We ran B2GP-PLYP-D3(BJ)//ωB97X-D3(BJ) on the gas-phase dissociative ionization e⁻ + Nb(OH)4 → Nb(OH)3⁺ + OH + 2 e⁻ (remark: not checked against measurements) and found that its thermochemical threshold at 0 K is 10.71 eV. When ReS(g) + e⁻ → Re(g) + S⁻(g) is calculated with ωB97M-V//ωB97X-D3(BJ) (remark: not checked against measurements; a ground state's spin is unsure), the thermochemical threshold at 0 K is 1.34 eV. When dissociative electron attachment to gas-phase GaHCl<sub>2</sub> yielding Cl⁻ and GaHCl is calculated with B2GP-PLYP-D3(BJ)//ωB97X-D3(BJ) (remark: not checked against measurements), the thermochemical threshold at 0 K is 0.80 eV. When the gas-phase ion-pair dissociation e⁻ + NbOBr<sub>3</sub> → NbOBr<sub>2</sub>⁺ + Br⁻ + e⁻ is calculated with PBE0-D3(BJ)//ωB97X-D3(BJ) (remark: not checked against measurements), the thermochemical threshold at 0 K is 9.00 eV.